Calculated properties

YPt3Ga3 (R-3); r²SCAN; density of states at the Fermi level with spin-orbit coupling: 0.24 per eV per atom